gallium(III) antimonide-I, (001) plane strained biaxially by -1.6%; mBJ; theoretical minimum direct energy gap: 0.880 eV; vs experiment: unstrained GaSb (zincblende, F-43m): band gap = 0.75 eV (300 K)
BaAl₂ZrO₆ in P2₁/c, No. 14, under an applied pressure of 5 GPa; r²SCAN; theoretical minimum direct energy gap: 4.700 eV
Ga₅As₂Sb₃ in I4̄m2, No. 119, [110] axis strained by +2.4%, remaining dimensions unchanged; r²SCANh; theoretical minimum direct energy gap: 0.584 eV
Mg₂SeS in P4̄m2, No. 115, uniaxially strained by -3% along [100]; mBEEF; theoretical minimum direct energy gap: 3.823 eV
NaBa2O6I in Fm-3m; BEEF-vdW; theoretical minimum direct energy gap: 2.316 eV
Li₂SrSnSe₄ in I4̄2m, No. 121; B3PW91; theoretical minimum direct energy gap: 3.032 eV
FePSe in P2₁/c, No. 14, uniaxially strained by +0.75% along [001]; HSE06; theoretical minimum direct energy gap: 1.356 eV; reciprocal of the direction-averaged inverse hole effective mass: 1.226 m₀; energy difference ΔE with respect to the unstrained lattice: 0.866 meV atom⁻¹; stress along the uniaxial loading direction (positive for tension): 2.714 GPa
Cs2LiGaF6 in Fm-3m; DD-r²SCANH; theoretical minimum direct energy gap: 11.38 eV
Sb₇O₅F₁₁ in C2, No. 5; vdW-DF2; theoretical minimum direct energy gap: 3.701 eV
LiAgCrO₄ in I4̄, No. 82, uniaxially strained by +3.6% along [001]; evGW@r²SCAN; theoretical minimum direct energy gap: 5.739 eV; 50th-percentile optical transition energy: 9.612 eV
AgGaP₂Se₆ in P3̄1c, No. 163, (0001) plane strained biaxially by +0.5%; r²SCANh; theoretical minimum direct energy gap: 1.563 eV; vs experiment: unstrained AgGaP2Se6 (α, orthorhombic, Pbca): band gap = 2.6 eV
In7GaSe4S4 in P3m1, +3% biaxial strain in the (0001) plane; B1WC; theoretical minimum direct energy gap: 0.824 eV